Computed values

monoclinic C₁₆H₁₇NO₂S [P2₁, No. 4] / r2SCAN+rVV10 / n(C 2p) per atom summed over filled states: 2.9 / band center ε_2p − E_VBM of occupied C states: -4.18 eV / n(H 1s) per atom summed over filled states: 0.7 / band center ε_1s − E_VBM of occupied H states: -5.18 eV / n(O 2p) per atom summed over filled states: 4.8 / band center ε_2p − E_VBM of occupied O states: -3.24 eV
laurionite-type barium hydroxide iodide / r2SCAN+rVV10 / n(I 5p) per atom summed over filled states: 5.7 / band center ε_5p − E_VBM of occupied I states: -0.89 eV